Simulation summary

compound & space group & system & method & result \\
\hline
anti-CdI2-type Ti2O & P-3m1 & - & BLYP & density of states within about 0.4 eV of the Fermi energy 0.421 states/eV per atom \\
Ir3Co & Imm2 & Mn substituting for Co, 1 in 9 & r2SCAN meta-GGA & density of states within about 0.4 eV of the Fermi energy 0.872 states/eV per atom; spin polarisation in the vicinity of the Fermi level -12.10 %; net μ$_{spin}$ per cell 27.62 Bohr magnetons; largest on-site spin moment 3.529 Bohr magnetons \\
SrPt$_3$P & Pm & neutral strontium-on-platinum antisite (12-fold site), 30 atoms per supercell & v2-sregTM & density of states within about 0.4 eV of the Fermi energy 0.435 states/eV per atom \\
YPd$_4$Zn$_8$ & C2/m & neutral vacancy on the palladium sublattice (site 2 of 2), 26 atoms per supercell & SG4 & density of states within about 0.4 eV of the Fermi energy 0.471 states/eV per atom \\
V$_5$B$_2$P & I4/mcm & neutral hydrogen in an interstitial position, 32 atoms per supercell & r2SCAN meta-GGA & density of states within about 0.4 eV of the Fermi energy 0.354 states/eV per atom \\
CsCl-type IrAl & - & - & OFR2 & density of states within about 0.4 eV of the Fermi energy 0.359 states/eV per atom \\
MgSc$_2$InN & P4/mmm & neutral vacancy on the indium sublattice, 30 atoms per supercell & HSE06 hybrid DFT & density of states within about 0.4 eV of the Fermi energy 0.295 states/eV per atom \\
Sr$_3$ScIn$_{12}$ & P4/mmm & neutral vacancy on the strontium sublattice (site 2 of 2), 32 atoms per supercell & WC & density of states within about 0.4 eV of the Fermi energy 0.540 states/eV per atom \\
ScHfIrCu & F-43m & molybdenum incorporated on the hafnium sublattice, sublattice concentration 1/8 & DFT-LDA & density of states within about 0.4 eV of the Fermi energy 0.697 states/eV per atom \\
ordered Hf$_2$Se$_{0.5}$S$_{0.5}$ & P-6m2 & nitrogen incorporated on the sulfur sublattice, sublattice concentration 1/4 & DFT (PBEsol) & density of states within about 0.4 eV of the Fermi energy 0.400 states/eV per atom \\
HfZr$_2$Cu & P4/mmm & neutral copper-on-zirconium antisite, 32 atoms per supercell & HSE06 hybrid DFT & density of states within about 0.4 eV of the Fermi energy 0.697 states/eV per atom \\
Ti$_2$Rh$_8$ZnIn$_3$Ga$_2$ & I4/mmm & - & DFT (PBEsol) & density of states within about 0.4 eV of the Fermi energy 0.455 states/eV per atom; TiRh$_4$Zn$_2$Ga–TiRh$_4$In$_2$Ga mixing energy (P4/mmm endmembers as reference) -4.480 meV per atom \\